{"formula": "monoclinic VAlY₂O₆", "sg": "P2₁/c, #14", "xc": "r2SCAN+U", "average spin moment per V atom including induced moments [μ_B]": 2}
{"formula": "monoclinic SnPbSr₂O₆", "sg": "P2₁/c, #14", "xc": "r²SCAN", "calculated SOC-corrected minimum direct gap [eV]": 1.67}
{"formula": "monoclinic BiHSe₂O₆", "sg": "Cc, #9", "xc": "HSE", "calculated band gap [eV]": 4.88}
{"formula": "monoclinic C₁₆H₈F₆", "sg": "C2/c, #15", "xc": "r2SCAN + SOC", "hole-band spin splitting [meV]": 0.00, "linear-in-k valence-band spin-splitting parameter [eV Å]": 0.00, "conduction-electron spin splitting [meV]": 0.00, "spin-splitting parameter α of the conduction band [eV Å]": 0.00}
{"formula": "La3AgSnSe7", "sg": "P63", "xc": "r2SCAN+rVV10", "Vzz(Sn) [×10²¹ V/m²]": -2.91, "electric field gradient asymmetry η at the tin nucleus": 0.00}
{"formula": "NbRhGa", "sg": "P63/mmc", "xc": "r²SCAN", "CIE L*": 82, "redness (a*)": -1, "CIELAB yellow-blue coordinate b*": -1, "C*": 1}
{"formula": "fassinaite (Pb₂CO₆S₂)", "xc": "r²SCAN", "avg. Bader charge (Pb) [e]": 1.51, "avg. Bader charge (C) [e]": 2.35, "avg. Bader charge (S) [e]": 1.34, "avg. Bader charge (O) [e]": -1.34}
{"formula": "rhombohedral ZnGdPO", "sg": "R-3m, #166", "xc": "r²SCAN", "electron band mass [m_e]": 0.84}
{"formula": "AgVO3", "sg": "R-3", "xc": "r²SCAN", "Vzz(O) [×10²¹ V/m²]": 2.50, "electric field gradient asymmetry η at the oxygen nucleus": 0.73, "modulus of the oxygen nuclear quadrupole coupling e²Qq/h [MHz]": 1.55, "max. NQR freq. (O) [MHz]": 0.428}
{"formula": "tetragonal In₃MnBr₅", "sg": "I4/mcm, #140", "xc": "r2SCAN+U+rVV10 shifted to the HSE06 gap", "refractive index n (λ → ∞)": 2.36, "high-frequency dielectric constant ε∞": 5.56, "refractive index at a wavelength of 589 nm": 2.60, "birefringence in the long-wavelength limit": 0.133, "birefringence value (Δn) at λ = 589 nm": 0.263, "direct optical absorption onset E_onset at 1 μm⁻¹ [eV]": 2.28}
{"formula": "tetragonal Co₄BaGe₆", "sg": "I-42m, #121", "xc": "r²SCAN", "ΔHf [eV/atom]": -0.09}
{"formula": "triclinic Sn₂Ag₁₄Te₉", "sg": "P-1, #2", "xc": "r2SCAN+rVV10", "volume per atom [A^3/atom]": 25.8}